DFT results

At the PBEsol level, a neutral Si vacancy (next to 8 Mo and 2 P) in Mo10Si5P (C2) (32-atom cell, from the pure elements) shows a defect formation enthalpy ΔHf of 1.6 eV.

At the r²SCAN+rVV10 level, Li substituting for Na in juangodoyite Na2CuC2O6 (P21/c) (1 in 8) shows a total spin magnetic moment of the cell of 4 μ_B and a max. atomic spin moment ms of 0.669 μ_B.

At the PBEsol level, a (10-10)-oriented surface of CoTi6Se2 (No. 189) (slab thickness = 5.9 Å) shows a D(E) averaged from about 0.2 eV below to about 0.2 eV above EF of 1.391 states/eV per atom.

According to r2SCAN, LuLaSr2F10 (No. 5) has a ΔEf of -4.4 eV atom⁻¹.

At the LDA level, a neutral Sb vacancy (V_Sb) in AlGaNSb (No. 9) (calculated in a cell of 40 atoms) (remark: doubtful) shows a total spin magnetic moment of the cell of 0.002 μ_B and a max. atomic spin moment ms of 0.000 μ_B.

According to PBEsol, a (110)-oriented surface of IrCr5 (No. 123) (slab thickness = 8.0 Å) (remark: doubtful) has a nearest-neighbor distance averaged over all atoms of 2.409 angstrom, a slab thickness between the outermost nuclei of 5.985 angstrom and a minimum interatomic distance of 2.348 angstrom.

At the LDA level, a 2D sheet of Bi3Sb3S2Te7 (No. 1) (2-layer) (remark: doubtful) shows an EA of 4.5 eV.

At the HISS level, a (100)-oriented surface of MoNbN (No. 129) (slab thickness = 10.8 Å) shows a D(E) averaged from about 0.2 eV below to about 0.2 eV above EF of 0.358 states/eV per atom.